Simulation summary

orthorhombic PtNiGeSi (space group Pmn21) was studied in SevenNet-l3i5 (machine-learned potential), where its formation energy equals -0.51 eV/atom.
Within PBE+D3(BJ), a two-dimensional (2D) nanosheet of epsilon-indium monoselenide (space group P-6m2) (1-layer) is found to have a formation energy of -0.41 eV/atom.
monoclinic BaSrCa4F12 (space group C2/m) was studied in LDA, where its formation energy equals -4.18 eV/atom.
WTiO4 (space group Cmmm) was studied in LDA (remark: doubtful: it includes the strain energy of another functional's geometry), where its formation energy equals -2.81 eV/atom.
Within optB86b-vdW, SnSiO4 (space group P321) (remark: doubtful: it includes the strain energy of another functional's geometry) is found to have a formation energy of -2.10 eV/atom.
Within r²SCAN, monoclinic barium tellurite (BaTeO3) (space group P21/m) (remark: doubtful: it includes the strain energy of another functional's geometry) is found to have a formation energy of -2.15 eV/atom.
Within GGA-PBEsol, orthorhombic Ca3MgOF6 (space group Pmn21) is found to have a formation energy of -3.65 eV/atom.
Within SevenNet-l3i5 (machine-learned potential), orthorhombic GdLuO3 (space group Pnma) is found to have a formation energy of -3.54 eV/atom.
Within PET-MAD-S 1.6+D3(BJ) (machine-learned potential), tetragonal Ga2Al3As5 (space group I-4m2) is found to have a formation energy of -0.53 eV/atom.
tetragonal LaNiSi (space group I41md) was studied in r²SCAN, where its formation energy equals -0.74 eV/atom.
In2SeS (space group R3m) was studied in SevenNet-0+D3(BJ) (machine-learned potential), where its formation energy equals -0.55 eV/atom.
Within WC, Sr3HfTi2O9 (space group P-3m1) (remark: doubtful: it includes the strain energy of another functional's geometry) is found to have a formation energy of -3.28 eV/atom.